r2SCAN ΔSCF on r2SCAN+rVV10 geometries gives an F atom (in F3Si; bonded to Si, and to Si of the surface) of reacted SiF4 (split into F3Si (on N and Si) and F (on Si)) on clean β-Si3N4(0001) slab (adsorbed at a surface density of 0.67 × 10¹⁴ per cm²) (remark: its lab check passed, but had no case like this; the surface is metastable, as it has a lower form; other products may be lower) a core-level F 1s binding energy (from the vacuum level of the adsorbate-free surface, calibrated to one measured line) of 694.78 eV.
r2SCAN ΔSCF on r2SCAN+rVV10 geometries gives an F atom (bonded to C) of intact adsorbed CH2F2 on (2×2)-O_hcp/Ru(0001) at θ_O = 0.25 (adsorbed at a surface density of 0.99 × 10¹⁴ per cm²) (remark: its lab check passed, but had no case like this) a core-level F 1s binding energy (from the Fermi level, calibrated to one measured line) of 687.57 eV.
PBEsol ΔSCF on r2SCAN+rVV10 geometries predicts that an F atom (bonded to Ta, and to Ir of the surface; one of 2 alike) of intact adsorbed TaF5 on Ir(111), with a quarter layer of O in fcc hollows (2×2) (coverage 0.98 per nm²) (remark: its lab check passed, but had no case like this; a bond of the surface opens) has a core-level F 1s binding energy (from the Fermi level, calibrated to one measured line) of 683.69 eV.
r2SCAN ΔSCF on r2SCAN+rVV10 geometries gives an F atom (bonded to Ga of the surface) of reacted MoF6 (split into F4Mo (on Ga and O) and 2 × F (on Ga)) on clean β-Ga2O3(010) slab (adsorbed at a surface density of 0.73 × 10¹⁴ per cm²) (remark: its lab check passed, but had no case like this; the surface is metastable, as it has a lower form; other products may be lower) a core-level F 1s binding energy (from the vacuum level of the adsorbate-free surface, calibrated to one measured line) of 689.51 eV.
HSE06 ΔSCF on r2SCAN+rVV10 geometries gives an F atom (bonded to 2 Hf of the surface) of reacted F2 (split into 2 × F (on Hf)) on hydroxylated monoclinic (-111) HfO2 with surface densities of 2.3 × 10¹⁴ cm⁻² terminal OH, 2.3 × 10¹⁴ cm⁻² bridging OH and 2.3 × 10¹⁴ cm⁻² H2O (adsorbed at a surface density of 0.76 × 10¹⁴ per cm²) (remark: its lab check passed, but had no case like this; other products may be lower) a core-level F 1s binding energy (from the vacuum level of the adsorbate-free surface, calibrated to one measured line) of 689.15 eV.
PBEsol ΔSCF on r2SCAN+rVV10 geometries gives an F atom (bonded to Ti, and to Ti of the surface; one of 2 alike) of intact adsorbed TiF4 on clean (001)-oriented C54 TiSi2 surface (adsorbed at a surface density of 0.64 × 10¹⁴ per cm²) (remark: its lab check passed, but had no case like this; the thin slab distorts; the surface is metastable, as it has a lower form) a core-level F 1s binding energy (from the Fermi level, calibrated to one measured line) of 684.81 eV.
r2SCAN ΔSCF on r2SCAN+rVV10 geometries gives an F atom (bonded to Al of the surface; one of 2 alike) of reacted MoF6 (split into F4Mo (on Al) and 2 × F (on Al)) on uncovered (111) face of aluminum (adsorbed at a surface density of 0.91 × 10¹⁴ per cm²) (remark: its lab check passed, but had no case like this; other products may be lower) a core-level F 1s binding energy (from the Fermi level, calibrated to one measured line) of 683.69 eV.
r2SCAN ΔSCF on r2SCAN+rVV10 geometries gives an F atom (in BF2; bonded to B, and to Al of the surface) of reacted BF3 (split into BF2 (on Al and N) and F (on Al)) on bare AlN(10-10) (coverage 1.08 per nm²) (remark: its lab check passed, but had no case like this; other products may be lower) a core-level F 1s binding energy (from the vacuum level of the adsorbate-free surface, calibrated to one measured line) of 693.31 eV.
HSE06 ΔSCF on r2SCAN+rVV10 geometries predicts that an F atom (bonded to C of the surface) of reacted XeF2 (split into Xe (with no bond to the surface), CH3F (with CH3 from the slab, with no bond to the surface) and F (on Si)) on Si(111) slab with every first-layer Si terminated by a single CH3 (adsorbed at a surface density of 0.87 × 10¹⁴ per cm²) (remark: its lab check passed, but had no case like this; other products may be lower) has a core-level F 1s binding energy (from the vacuum level of the adsorbate-free surface, calibrated to one measured line) of 691.31 eV.
HSE06 ΔSCF on r2SCAN+rVV10 geometries gives an F atom (bonded to 2 Ti of the surface) of reacted NF3 (split into NO (with O from the slab, with no bond to the surface) and 3 × F (on Ti)) on bare anatase-phase TiO2 (101) substrate (adsorbed at a surface density of 0.86 × 10¹⁴ per cm²) (remark: its lab check passed, but had no case like this; other products may be lower) a core-level F 1s binding energy (from the vacuum level of the adsorbate-free surface, calibrated to one measured line) of 690.57 eV.
r2SCAN ΔSCF on r2SCAN+rVV10 geometries gives an F atom (in C4F2; bonded to C; F-C 1.35 Å) of reacted hexafluorobutadiene (split into 4 × F (on Ta) and C4F2 (on Ta)) on uncovered (110) face of tantalum (adsorbed at a surface density of 0.81 × 10¹⁴ per cm²) (remark: its lab check passed, but had no case like this; other products may be lower) a core-level F 1s binding energy (from the Fermi level, calibrated to one measured line) of 685.89 eV.